Calculated properties

According to DFT-HSE06, a defect pair of C incorporated on the N sublattice and Be incorporated on the B sublattice in hexagonal BN (at the measured lattice, charge 0, spin 1, about C2v symmetry, nucleus: B with 2 N at 1.42 to 1.44 Å and 1 C at 1.50 Å, 1.5 Å from the atom with the most spin, mean of 2 alike) (remark: the ground state is unsure; in a test radical the isotropic part was over 25% off the all-electron value) has a smallest-magnitude principal value of the ¹¹B hyperfine tensor of -2.70 MHz, a middle ¹¹B hyperfine tensor eigenvalue (ordered by magnitude) of -12.7 MHz, a largest-magnitude principal value of the ¹¹B hyperfine tensor of -13.7 MHz and a core-polarization correction to the ¹¹B Fermi-contact hyperfine coupling of -0.80 MHz.